Simulation summary

At the PBEsol+DMFT level, NbV$_{2}$Ge$_{6}$ [No. 21] shows a maximum PM-phase persistent d-shell moment of 0.322 μ_B, a largest equal-time local magnetic moment of any d shell of 1.919 μ_B and a quasiparticle mass enhancement of 1.256.
At the PBEsol+DMFT level, NbMn$_{3}$Te$_{4}$ [No. 215] shows a maximum PM-phase persistent d-shell moment of 3.737 μ_B and a largest equal-time local magnetic moment of any d shell of 3.838 μ_B.
At the PBEsol+DMFT level, BaPbHfNbO$_{6}$ [No. 129] shows a maximum PM-phase persistent d-shell moment of 0.412 μ_B, a largest equal-time local magnetic moment of any d shell of 1.479 μ_B and a quasiparticle mass enhancement of 1.416.
According to PBEsol+DMFT, TiHfIn [No. 129] has a maximum PM-phase persistent d-shell moment of 0.257 μ_B, a largest equal-time local magnetic moment of any d shell of 1.651 μ_B and a quasiparticle mass enhancement of 1.159.